First-principles data

PtAl2 in Fm-3m, interstitial S, S takes a site of Pt and pushes that atom out, under 1 bar each of H2S and H2, if no compound forms by RPBE on rescaled r²SCAN geometries (remark: not checked against measurements; the lowest interstitial has a host atom off its site, which may take a high barrier to reach; in the undisturbed crystal it would dissolve less, bind to vacancies much more strongly and perhaps move faster) => log10 of the solubility in S atoms per host atom (100 °C) -7.0, log10 of the solubility in S atoms per host atom (400 °C) -4.6, log10 of the solubility in S atoms per host atom (800 °C) -3.4
fluorinated monoclinic HfO2(-111), with 18.3 F per nm², one impact of a neutral 25 eV Kr atom, incident along the normal, on a line that passes 1.14 Å from F 1.0 Å above the top and 1.30 Å from Hf 0.5 Å below the top, slab at 0 K, depths below the host's highest atom, negative above it by r²SCAN molecular dynamics (remark: the total energy wasn't well conserved; one trajectory, not a mean) => gain in potential energy (at 55.2 fs) 11.84 eV, gain in potential energy (at 74.2 fs) 13.80 eV, gain in potential energy (at 134.2 fs) 13.60 eV, gain in potential energy (at 181.8 fs) 11.18 eV, gain in potential energy (at 205.8 fs) 9.48 eV, gain in potential energy (at 253.8 fs) 8.30 eV
SF6 adsorbed on GaN(0001) with OH on 3/4 of the top Ga atoms and H2O on the remaining 1/4, 0.95 intact molecules per nm² by r²SCAN+rVV10 (remark: the slab has an unscreened polarization field; the surface is metastable, as it has a lower form) => deformation energy of the surface 0.00 eV, deformation energy of the adsorbate 0.00 eV, interaction energy of the deformed adsorbate and surface -0.24 eV, nonlocal dispersion term of the adsorption energy -0.18 eV
hydroxylated α-Al2O3(0001) slab bearing 15.3 bridging OH per square nanometer of surface, band of the antisymmetric C-H stretch of CH3 bonded to C (4 modes per cell) at the reacting site after the step Ru(dmbd)(CO)3 → Ru(dmbd)(CO)2* + CO (dmbd = 2,3-dimethylbutadiene), lateral cell size 1.4 nm² by DFT-PBEsol (remark: the product may have lower forms) => mean length of the stretching bonds 1.102 Å